Calculated properties

formula & symmetry & method & E$_{p}$,mid/E$_{p}$,max of the three principal plasma energies & solar-weighted absorptance of a planar surface [%] & visible light transmittance of a film 10 nm thick [%] & Q$_{LSP}$ (−ε′/ε″) at 633 nm & reflectance R at λ = 633 nm [%] & reflectance difference between polarizations at 633 nm [points] \\
\hline
Bi$_{4}$InSe$_{7}$ & P$\bar{3}$m1, no. 164 & r2SCAN+rVV10 & 1 & 53 & 22 & 0.00 & 44 & 3 \\
Er$_{6}$MnTe$_{2}$ & P$\bar{6}$2m, no. 189 & r2SCAN & 0.63 & 49 & 33 & 0.01 & 49 & 1 \\